Simulation summary

Q: What does RPBE give for La2RuAlO6 (space group C2/m)?
A: The net magnetic moment is 0.1 μB per atom.

Task: estimate the r²SCAN result for IrHfCaSrO6 (space group I-4).
Answer: net magnetic moment 0.1 μB per atom

Task: estimate the GGA-PBEsol result for V2HfMoO8 (space group Cmmm).
Answer: net magnetic moment 0.3 μB per atom

Task: estimate the GGA-PBE result for RuAg (space group Cmmm) (at 3 GPa) (remark: doubtful).
Answer: net magnetic moment 0.3 μB per atom

Task: estimate the SCAN result for IrCo2PdGe2 (space group P-6m2).
Answer: net magnetic moment 0.5 μB per atom

Q: What does r2SCAN+rVV10 give for SnVS2Se2 (space group P-6m2) (at 6 gigapascals)?
A: The net magnetic moment is 0.2 μB per atom.

Task: estimate the HSE06 result for a sheet of AlVTe4 (+1.6% biaxial strain in its plane).
Answer: net magnetic moment 0.1 μB per atom

Q: What does LDA give for VMoS4 (space group P-6m2)?
A: The net magnetic moment is 0.0 μB per atom.

Task: estimate the revPBE result for CrCdSTe (space group P3m1).
Answer: net magnetic moment 0.9 μB per atom

Task: estimate the r²SCAN result for Bi2MnSr (space group I-4m2) (+0.75% strain applied along the [110] axis).
Answer: net magnetic moment 0.0 μB per atom

Q: What does PBE+U give for Co3MnP4O16 (space group Pm)?
A: The net magnetic moment is 0.0 μB per atom.

Task: estimate the GGA-PBEsol result for TiY3O6 (space group P-62m).
Answer: net magnetic moment 0.1 μB per atom

Q: What does GGA-PBEsol give for VPtSi (space group P63/mmc) ((0001) plane strained biaxially by -1.5%)?
A: The net magnetic moment is 0.1 μB per atom.

Q: What does PBE+U give for Mn2BaGe2O8 (space group P-1)?
A: The net magnetic moment is 0.6 μB per atom.

Q: What does LDA give for Ti2Y2O3S3 (space group P-4m2)?
A: The net magnetic moment is 0.0 μB per atom.

Task: estimate the GGA-PBE result for Fe2Co3Au3 (space group Pmmm) (at 4 GPa).
Answer: net magnetic moment 1.4 μB per atom